Calculated properties

Q: What does HSE06 on r²SCAN geometries give for an In atom (neighbours O at 2.08, 2.12, 2.19, 2.29 and 2.40 Å; nearest metal Zn at 3.35 Å; 4.86 Å from the defect) at an O vacancy (charge +1; the missing O was bonded to 1 Ga and 3 Zn; nearest metals Ga at 1.8 Å, Zn at 1.9 Å, Zn at 2.4 Å, Zn at 2.4 Å and Zn at 3.3 Å) in amorphous In-Ga-Zn oxide (In:Ga:Zn = 2:1:3) (remark: not checked against measurements; a learned potential made the glass; it may ionize in a larger cell; this method's Ga and In couplings were 30 to 70% too small in two measured radicals; the isotropic part lacks core polarization; this form is never the stable one in HSE06)?
A: The ¹¹⁵In hyperfine tensor average (Axx + Ayy + Azz)/3 is 83.0 MHz, the A_min(¹¹⁵In) (hyperfine principal value of smallest magnitude) is 80.0 MHz, the A_mid(¹¹⁵In) (hyperfine principal value of intermediate magnitude) is 80.0 MHz and the largest-magnitude eigenvalue of the In-115 hyperfine matrix is 88.0 MHz.

Task: estimate the B3LYP-D4/C-PCM result for the third intermediate in the aqueous cleavage of the Si-O bond of Si(OSiH3)F2-OSiH3 (a cluster model of SiO2) by NH2OH (by its O) (3 further explicit waters, etchant at 1 mol/L, associative path; at this point: adduct).
Answer: Si(central)–O(leaving) bond length 1.738 Å

Q: What does r²SCAN on r²SCAN+rVV10 geometries give for one HCl molecule in hybrid organosilica glass (SiCOH) with CH2 substituted for one in four bridging oxygens (simulation cell Si32C16O48H32) (diffusion bottleneck in a single cell, its center 1.45 Å from the closest atom of the guest-free glass, closest contact d(H–O) = 1.93 Å) (remark: not checked against measurements; the glass is a bond-switching model; what the saddle joins is unconfirmed; a lower path may be missing; the top is approximate, as no saddle converged)?
A: The activation energy for permeation, from the gas phase to the top of the easiest path through the glass is 0.73 eV and the migration barrier from the lowest-energy site to the highest saddle point on the most favorable path through the glass is 1.05 eV.

Q: What does ωB97M-V without VV10//ωB97X-D3(BJ) give for gaseous Mo(MeCp)(CO)2 (name: dicarbonyl(methylcyclopentadienyl)molybdenum)?
A: The permanent dipole moment (PDM) is 3.91 D.